Computed values

| crystal | symmetry | system | functional | remark | result |
|---|---|---|---|---|---|
| alpha-Al2O3 | R-3c | Y on Al's site next to a vacancy of O, in its lowest form at each charge | DFT-r2SCAN | not checked against measurements | P_min (q = 0), lowest principal value of the elastic dipole tensor P_ij (P > 0 for expansion) 7.9 eV; median of the three elastic dipole tensor eigenvalues for the defect with charge 0 (positive when the crystal tends to expand) 18.4 eV; highest principal component of the elastic dipole tensor, P_max (charge state 0, positive for expansion of the host) 19.6 eV |
| HfZrO4 | Pc | Sc on Hf's site next to Y on Zr's site, an ordered alloy, in its lowest form at each charge | DFT-HSE06 | the pair may not be bound; not checked against measurements | minimum eigenvalue of the elastic dipole tensor P(q = -2), electron chemical potential at the VBM (positive for a defect that expands the host) 5.1 eV; intermediate principal value of the force dipole tensor (elastic dipole, positive for dilation of the crystal) in the -2 charge state, E_F at the valence band top 12.3 eV; maximum principal elastic dipole, charge -2, E_F − E_VBM = 0 (positive for expansion) 15.7 eV |